rhombohedral BeMnS₂ (R3m) / HSE06 / calculated band gap 3.0 eV
rhombohedral CuBO₃ (R3̄c) / r2SCAN / calculated band gap 0.9 eV